Simulation summary

## TlTaO3 (Pbcm)
SevenNet-l3i5 (machine-learned potential) results
lowest zone-centre optic mode frequency (negative when imaginary): -28.90 1/cm

## Ga3SbN4 (P-43m)
GGA-PBEsol results
lowest zone-centre optic mode frequency (negative when imaginary): 105.5 1/cm

## CaHgOS (P63mc), +1.6% biaxial strain in the (0001) plane, other dimensions held
r²SCAN results
lowest zone-centre optic mode frequency (negative when imaginary): 16.31 1/cm

## cadmium dichloride, atomically thin sheet
SCAN results
lowest zone-centre optic mode frequency (negative when imaginary): 102.4 1/cm